Calculated properties

1. GaLa4NTe (Cmcm): r2SCAN+rVV10 mean atomic volume 28.3 Å³/atom
2. RbAuCl2 (P63/mmc): r2SCAN+rVV10 effective mass of conduction electrons within the a–b plane 1.0 m_0, electron m* (∥ c) 0.47 m_0
3. In2SnBi (P4mm), 119Sn Mössbauer spectrum: r2SCAN+rVV10 δ(Sn) relative to CaSnO3 or SnO2 2.98 mm/s, Sn quadrupole splitting -0.33 mm/s, main component Vzz of the EFG tensor at Sn 4.03 ×10²¹ V/m², electric field gradient asymmetry η at the tin nucleus 0.00
4. RhNbHf2 (P4/mmm): r2SCAN perceptual lightness L* 80, a* 1, color parameter b* 11, colour coordinate C* (CIELAB) 11